TaRuNiCu [Pmmm] | LDA (VWN) (remark: doubtful) | mean Fermi speed 3.572 10⁵ m/s
hexagonal AuTa₄SiC₂ [P-6m2] | HSE06 | volume 14.2 Å^3/atom
rhombohedral copper indium sulfide [R3m] | PBEsol | G_VRH 22.64 GPa | Hill Young's modulus E_H 61.39 GPa | total energy with respect to the I-42d structure 63.97 meV per atom | Poisson's ratio ν_H in the Hill approximation 0.356 | isotropic aggregate V_P 4.565 km/s | isotropic aggregate V_S 2.161 km/s
rhombohedral GeIn₂Te₄ [R3m] | optB88-vdW | density of electronic states g(E) within roughly 0.2 eV on either side of the Fermi level 0.242 states/eV per atom